| compound | space group | case | method | remark | result |
|---|---|---|---|---|---|
| Si3H8* → SiH3SiH2SiH2* + H* on Cl-precovered Ni/Si-terminated NiSi(111) (6.9 Cl/nm²) | - | periodic surface cell of 1.16 square nanometres | r2SCAN+rVV10//rev-vdW-DF2 | the same calculation in rev-vdW-DF2 missed its lab check on clean surfaces' barriers; the layer rearranges into a higher form than its reference, and a lower one may exist | reverse reaction barrier with respect to separately adsorbed products 0.50 eV |
| amorphous Ti36Si54C10 | - | melt-quenched | DFT-PBEsol | some light atoms bonded to each other; a learned potential made the glass | mass density ρ 4.01 g/cm3 |
| (100) germanium with a 2×1 dimer reconstruction and every dimer atom singly Cl-terminated | - | etch step (*Ge)GeCl3 + HF(g) → *GeH + GeCl3F(g) (HF breaking the last Ge-Ge back bond; once the site has reacted with 2 Cl2), lateral cell size: 1.28 nm² | r2SCAN+rVV10 | includes the strain of a crowded layer; may include the relief of strain in an etched pit | zero-point energy correction to the reaction energy from separated reactants to separated products 0.00 eV |
| 16-formula-unit anatase TiO2 cell containing 1 Sc_Ti and 1 Cl_O | - | lowest-energy configuration found, zero stress, space group Pm | DFT-PBEsol | not checked against measurements | theoretical band gap Eg 2.20 eV |
| tetragonal SrTiO3 | I4/mcm | W on Ti's site, charge +1, spin 1/2, about C1 symmetry, nucleus: Ti with 6 O at 1.89 to 2.00 Å, 3.92 Å from the atom with the most spin | DD-PBE0 on HSE06 geometries | not checked against measurements; some of the distortion may be the host's own | e²qQ/h of ⁴⁷Ti 8.17 MHz |
| N diffusion along the Σ7 (21-30)[0001] symmetric tilt grain boundary in hcp Ru | - | - | RPBE | the same calculation in r2SCAN missed its lab check | ΔE_seg (reference: most stable solute site in bulk Ru, negative = segregation favored) -1.58 eV |
| free-standing HfO2 slab (parent phase: polar orthorhombic Pca21, orientation: (100), cation layers: 6) | - | polar axis: c, supercell: 1×2 (51 Å²), surfaces: bare, defects per supercell: 1 Mg_Hf + 1 V_O, dopant position: second cation layer | PBEsol on r2SCAN+rVV10 geometries | the same calculation in r2SCAN+rVV10 missed its lab check; the doped film is only metastable with the dopants in the middle; includes a rearrangement of a face with the dopants in the middle | dopant segregation energy referenced to the mid-film site, negative when segregation is favored -0.639 eV per Mg |
| IGZO | #10 | complex of a zinc-on-gallium antisite and a gallium monovacancy (Zn_{Ga}–V_{Ga}), ordered cations, spin moment of 0 μB in the -2 charge state and 1 μB in the -3 charge state, with the -2 state in a metastable geometry | DFT-HSE06 | one charge is never the lowest (negative U); may be a broken-symmetry spin state; the pair isn't bound at some charges; the carrier changes its orbital on the way; from an extrapolated curve; such barriers missed their lab check, and real ones can be far lower | ΔEb for hole capture, q = -3 (classical, from potential energy curves along the configuration coordinate) 0.03 eV |
| (011) surface of non-polar orthorhombic (Pbcn) Hf0.5Zr0.5O2 | - | with H2O at Δμ = -1.0 eV (relative to the free molecule, 0 K), most stable termination located | r2SCAN+rVV10 | this method missed its lab check | E_surf 1.14 J/m^2 |
| reaction PtCl2(CO)2* + Si* → PtCl(CO)2* + SiCl* on Si-terminated PtSi(011) (axes b < a < c) precovered with 15.8 Si per nm² | - | periodic surface cell of 1.58 square nanometres | r2SCAN+rVV10//rev-vdW-DF2 | the same calculation in rev-vdW-DF2 missed its lab check on clean surfaces' barriers; the surface itself rearranges; an adsorbed state may be short-lived; the search may have missed a lower arrangement of the layer; a lower path, on which other bonds change too, may exist; the barrier may be too low, as DFT didn't follow the whole path; DFT didn't follow the whole path; further bonds break past the saddle | activation energy relative to the separately adsorbed reactants 1.18 eV |
| O dangling bond (backed by one Si) with added F near the interface of SiO2 on the polar faces of 4H-SiC | - | 3.3 Å into a-SiO2 from interface 1 (a-SiO2 on Si-face (0001) 4H-SiC) | DFT-HSE06 | one site in one model; the site was built around H, so may be tight; a lower structure may be missing; the passivant doesn't stay bonded at the defect; the defect moves or rebonds away from this site; its depth differs with its charge; not checked against measurements | passivation reaction energy Er w.r.t. F2 molecules, with the Fermi energy at the centre of the 4H-SiC band gap (negative values exothermic) -3.63 eV; defect passivation reaction energy from HF evolving 1/2 H2, exothermic negative, EF at midgap of 4H-SiC -0.73 eV |
| HF-induced splitting of the Si–N bond in a water-solvated silicon nitride cluster (SiF3-NHSi(NH2)3) | - | microsolvated by 3 extra waters, 1 mol/L etchant, associative route | ωB97M-V/C-PCM//B3LYP-D4 | this method missed its lab check; the change with temperature is unreliable; another path, with a much lower barrier, may be taken instead; ωB97M-V's Si-N barriers are far below those from measured etch rates | common logarithm of the transition-state theory (TST) rate per bond per second in 1 molar etchant at 80 °C 5.8 |
| α-PbO2-type TiO2 supercell of 16 formula units with 1 Ti replaced by Bi and another 1 by Ta | - | lowest-energy config. found, stress σ = 0 | r2SCAN+rVV10 | this method missed its lab check; the rutile cell can't hold a distortion that may lower it; these methods wrongly put other TiO2 phases below rutile; the α-PbO2-type cell's phonons weren't tested | ΔE_tot w.r.t. the rutile-type phase -49.4 meV per formula unit |
| silicon | - | complex of substitutional gold and vanadium at an interstitial site, μ_tot(q = +2) = 2 μB, μ_tot(q = +1) = 1 μB | DFT-r2SCAN | may be a broken-symmetry spin state; one charge would lose its carrier to a band; such barriers missed their lab check, and real ones can be far lower | ΔEb for hole capture, q = +1 (classical, from potential energy curves along the configuration coordinate) 0.07 eV; Marcus barrier for hole capture in charge state +1 0.07 eV |
| solid Cr(C7H5N)2 (C7H5N has SMILES N#Cc1ccccc1) | - | molecular crystal, space group P21/c, 4 formula units per primitive cell | PBE0-D4//rev-vdW-DF2 | the same calculation in rev-vdW-DF2 missed its lab check on differences between like compounds; melting and decomposition are ignored; this method overstates metal-organics' vapor pressures, on average over tenfold | common logarithm of the equilibrium vapor pressure in Pa at 25 °C -3.0; common logarithm of the equilibrium vapor pressure in Pa at 125 °C 1.9; common logarithm of the equilibrium vapor pressure in Pa at 175 °C 3.5; common logarithm of the equilibrium vapor pressure in Pa at 225 °C 4.7; T_sub(P_vap = 1 Torr) 406 K |
| OH-terminated amorphous Al2O3 (7.2 OH nm⁻²) | - | C atom (bonded to 3 H and C; 2.6 Å above the adsorbate-free surface's top heavy atom) of intact adsorbed Zr(NEtMe)4, θ = 0.45 nm⁻² | r2SCAN ΔSCF on r2SCAN+rVV10 geometries | not checked against measurements; one small patch, and a learned potential made the glass; the surface is metastable, as it has a lower form; at best metastable, as a reacted form is lower; a bond of the surface opens | shift in C 1s core-electron binding energy from that of C bonded to 3 H and C in gas-phase Zr(NEtMe)4 -0.39 eV; initial-state part of the C 1s shift (relative to C bonded to 3 H and C in gaseous Zr(NEtMe)4) 0.19 eV; final-state (screening) part of the C 1s shift (relative to C bonded to 3 H and C in gaseous Zr(NEtMe)4) -0.58 eV |
| Mg3CdTe4 | P-43m | Ti on Cd's site, an ordered alloy, with the pure elements as reservoirs | DFT-HSE06 | a hybrid suits this metal reservoir poorly; not checked against measurements | formation energy for EF in the middle of the band gap -0.10 eV; lowest-formation-energy charge state at midgap 0.00 e; E_f(q = +2, EF = E_VBM) -1.22 eV; E_f(q = +1, EF = E_VBM) -1.17 eV; E_f(q = 0, EF = E_VBM) -0.10 eV |
| wurtzite AlN | P63mc | K on Al's site, net spin 0 μB at charge 0 and 1 μB at charge -1 | DD-r2SCAN | the spin is unsure; may be a broken-symmetry spin state; such values missed their lab check | reorganisation energy λ for q = 0, starting at the q = -1 equilibrium geometry 0.91 eV; electron–phonon coupling strength (Huang–Rhys factor) in charge state 0, from the geometry of charge state -1 19; effective harmonic phonon energy of the q = 0 potential energy curve in the 0/-1 configuration coordinate diagram 40 meV; reorganisation energy λ for q = -1, starting at the q = 0 equilibrium geometry 0.92 eV; electron–phonon coupling strength (Huang–Rhys factor) in charge state -1, from the geometry of charge state 0 19; effective harmonic phonon energy of the q = -1 potential energy curve in the 0/-1 configuration coordinate diagram 43 meV |
| nickel monoaluminide | #221 | yttrium-on-aluminum substitution (Y_{Al}), chemical potentials bounded by the elemental phases or spontaneous vacancy formation, competing compounds not considered | PBEsol on r2SCAN geometries | not checked against measurements | defect formation energy of dissolved Y, Ni-rich chemical potentials, bulk Y reference 0.64 eV; defect formation energy of dissolved Y, Al-rich chemical potentials, bulk Y reference 1.76 eV |
| bare Ta(110) | - | C atom (in C6H18HfN3; bonded to 3 H and N; C-N 1.44 Å) of the adsorbed product of the step Hf(NMe2)4 → Hf(NMe2)3* + NMe2*, coverage 0.81 per nm² | r2SCAN ΔSCF on r2SCAN+rVV10 geometries | not checked against measurements; the product may have lower forms | initial-state part of the C 1s shift (relative to C bonded to 3 H and N in gaseous Hf(NMe2)4, a mean over 8 such atoms, after adding the adsorbate-free surface's work function) 1.45 eV |
| clean Rh(111) surface | - | Si atom (in Cl2Si; bonded to 2 Cl, and to 3 Rh of the surface) of reacted SiHCl3 (split into Cl2Si (on Rh), H (on Rh) and Cl (on Rh)), θ = 1.01 nm⁻² | PBEsol ΔSCF on r2SCAN+rVV10 geometries | not checked against measurements; other products may be lower | ΔBE(Si 2p3/2) vs. Si bonded to H and 3 Cl in SiHCl3(g) (adsorbate-free surface work function added) -3.67 eV |
| bare hexagonal La2O3(0001) | - | surface O atom (bonded to 3 La, and to Si of the adsorbate; 0.6 Å above the adsorbate-free surface's top heavy atom) beside reacted SiCl4 (split into Cl3Si (on La and O) and Cl (on La)), coverage 0.83 per nm² | r2SCAN ΔSCF on r2SCAN+rVV10 geometries | its lab check passed, but had no case like this; the substrate's O line converged slowly; other products may be lower | initial-state contribution to the O 1s core-level shift relative to the substrate peak 1.88 eV |
| surface reaction CF4_ads → CF3_ads + F_ads on single-crystal Pt(111) | - | - | rev-vdW-DF2 | not checked against measurements | reaction energy with each species adsorbed separately 0.44 eV |
| amorphous In-Ga-Zn oxide (In:Ga:Zn = 1:2:1) | - | Zn atom (neighbours O at 1.96, 2.03, 2.09 and 2.17 Å; nearest metal Ga at 2.93 Å), defect-free, quenched sample 5 | r2SCAN ΔSCF | not checked against measurements; a learned potential made the glass | XPS chemical shift ΔEb of the Zn 2p level relative to its mean in the defect-free film 0.62 eV |
| the reaction Si2Cl6* → SiCl2SiCl3* + Cl* on Si-terminated C54-TiSi2(111) precovered with 8.8 CH3 per nm² | - | 1.36 nm² cell | harmonic transition-state theory on optB88-vdW//rev-vdW-DF2 | the same calculation in rev-vdW-DF2 missed its lab check on clean surfaces' barriers; the surface itself rearranges; may include a further rebuilding of the surface; the barrier may be too low, as DFT didn't follow the whole path; may be too fast, as any rise to the separated fragments isn't counted | log₁₀ of the forward rate constant kf (s⁻¹) at 200 °C -2.9; log₁₀ of the forward rate constant kf (s⁻¹) at 300 °C -0.2; log₁₀ of the forward rate constant kf (s⁻¹) at 400 °C 1.8; log10 of the reactive sticking coefficient at 300 °C, neglecting site blocking by the layer -12.1 |
| oxygen vacancy near the a-La2O3/a-SiO2 interface | - | d = 0.3 Å from interface 1 into a-SiO2, first shell 2 La / 1 Si, EF = EV (a-La2O3), μ ref. O2 molecule | DFT-HSE06 | one site in one model; not converged with the cell's size; not checked against measurements | formation energy of the defect with charge q = +2 0.79 eV |
| zinc oxide | - | arsenic-on-zinc substitution (As_{Zn}), μ_tot(q = +2) = 1 μB, μ_tot(q = +1) = 0 μB | DFT-r2SCAN | one charge is never the lowest (negative U); one vibration describes it poorly; such values missed their lab check | effective harmonic phonon energy of the q = +2 potential energy curve in the +2/+1 configuration coordinate diagram 36 meV; effective harmonic phonon energy of the q = +1 potential energy curve in the +2/+1 configuration coordinate diagram 25 meV |
| cleavage of the Si-N bond in Si(NH2)F2-NHSiH3 (Si3N4 cluster model) by aqueous HF in the presence of H3PO4 | - | extra explicit H2O: 3, etchant: 1 mol/L, preassociated, mechanism: associative | r2SCAN-D4/SMD//B3LYP-D4 | this method missed its lab check; no saddle was found, so a constrained structure stands in for it | G(TS1) − G(separated reactants) for Si–O bond formation with H transfer at 25 °C 33.5 kJ/mol |
| thermal ALD of Mo2N on Mo/N-terminated β-Mo2N(001) from Mo(N(CH3)2)4, then NH3 | - | doses: 10 Pa for 2 s then 100 Pa for 10 s, with 5 s purges | a mean-field microkinetic model on RPBE//rev-vdW-DF2 (worse than guessing on published processes) | this model missed its lab check; the model lacks some of a nitride's states, so a lack of growth may be false; the model has no sink for the precursor's carbon, so any that stays limits growth; saturation is unsure, as dense layers rebuild the surface; no growth of Mo2N; that may be false, as this functional puts deposition too far uphill; not yet steady | net Mo GPC at 400 °C 0.00 atoms/nm²; net N GPC at 400 °C 0.00 atoms/nm² |
| F⁻-induced scission of the Sn–O bond of SnF3-OSi(OH)3 (a model cluster for Sn silicate) in water | - | extra explicit waters: 3, etchant: 1 M, path: new group binds to the metal first | ωB97M-V/SMD//B3LYP-D4 | this method missed its lab check; the change with temperature is unreliable; rough, as its top isn't a saddle; the metal has fewer neighbors than in many solids, so may react far more easily than its film; the metal may hold too few waters; ωB97M-V's barriers on metals are below measured ones; forms with a further bridge, which can be much lower, were left out | ΔG‡(80 °C, largest rise from reactants or any earlier minimum) 71.0 kJ/mol; common logarithm of the transition-state theory (TST) rate per bond per second in 1 molar etchant at 80 °C 2.4 |
| C replacing Si at the NiSi2(111)/TiN(111) coincidence interface (Si-terminated NiSi2, N-terminated TiN) | - | substitutional at the Si site under greatest compression, 0.88 nm² per solute, 7:12 supercell matching, rotation 10.9°, in-plane strain in TiN of -2.8% and -2.8% | DFT-r2SCAN | not checked against measurements; an idealized interface, with no sites tried inside the TiN | segregation energy from its most stable form, off the lattice sites beside an empty Si site, in bulk NiSi2 (negative if bound) -0.80 eV |
| non-crystalline In–Ga–Zn oxide with [In]:[Ga]:[Zn] = 4:1:1 | - | In atom (bonded to 5 O; 3.23 Å from the defect) at an O vacancy with one H 2.9 Å away (charge -1; as H on metal; the missing O was bonded to 3 In and 1 Zn; the metals nearest to the vacant site are In at 1.9 Å, In at 2.1 Å, Zn at 2.2 Å, In at 2.2 Å and In at 3.6 Å) | DFT-r2SCAN | not checked against measurements; a learned potential made the glass; it may ionize in a larger cell; metals trap two of the electrons, and in HSE06 such forms are almost never as stable as charge +1; without the cell's charged background, about 0.2 eV higher per unit of positive charge; with the core hole its sign may differ | initial-state In 1s binding energy relative to the average for indium in the defect-free film -0.15 eV; initial-state In 1s core-level binding energy shift relative to the same atom in the defect-free structure -0.02 eV |